DFT results

With r2SCAN, we obtain for the 99Ru Mössbauer spectrum of orthorhombic Ni4RuZn5 [No. 47] an isomer shift against Ru metal (Ru) of -0.49 mm/s and a quadrupole coupling (Ru) of -0.03 mm/s. Calculations on the 99Ru Mössbauer spectrum of monoclinic La6RuAu2O [No. 14] with r2SCAN yield an isomer shift against Ru metal (Ru) of 0.56 mm/s, a quadrupole coupling (Ru) of -0.12 mm/s, a field gradient Vzz (Ru) of -1.52 ×10²¹ V/m² and a field gradient's asymmetry (Ru) of 0.85. Calculations on the 99Ru Mössbauer spectrum of trigonal Ni2RuRh2 [No. 164] with r2SCAN yield an isomer shift against Ru metal (Ru) of 0.02 mm/s, a quadrupole coupling (Ru) of 0.12 mm/s, a field gradient Vzz (Ru) of 1.61 ×10²¹ V/m² and a field gradient's asymmetry (Ru) of 0.00. Calculations on the 99Ru Mössbauer spectrum of orthorhombic Mg2RuH4 [No. 63] with r2SCAN yield an isomer shift against Ru metal (Ru) of -0.30 mm/s, a quadrupole coupling (Ru) of -0.24 mm/s, a field gradient Vzz (Ru) of -3.09 ×10²¹ V/m² and a field gradient's asymmetry (Ru) of 0.82. Calculations on the 99Ru Mössbauer spectrum of tetragonal La2RuPd [No. 123] with r2SCAN yield an isomer shift against Ru metal (Ru) of 0.01 mm/s, a quadrupole coupling (Ru) of 0.31 mm/s, a field gradient Vzz (Ru) of 4.01 ×10²¹ V/m² and a field gradient's asymmetry (Ru) of 0.00. With r2SCAN, we obtain for the 99Ru Mössbauer spectrum of tetragonal Y5Ru2Rh [No. 140] an isomer shift against Ru metal (Ru) of 0.21 mm/s, a quadrupole coupling (Ru) of 0.06 mm/s, a field gradient Vzz (Ru) of 0.78 ×10²¹ V/m² and a field gradient's asymmetry (Ru) of 0.01. Calculations on the 99Ru Mössbauer spectrum of tetragonal MgMnRu2C [No. 123] with r2SCAN yield an isomer shift against Ru metal (Ru) of -0.36 mm/s. With r2SCAN, we obtain for the 99Ru Mössbauer spectrum of Sc3RuRh2Al3 [P-62m] an isomer shift against Ru metal (Ru) of -0.19 mm/s, a quadrupole coupling (Ru) of 0.68 mm/s, a field gradient Vzz (Ru) of 8.73 ×10²¹ V/m² and a field gradient's asymmetry (Ru) of 0.00.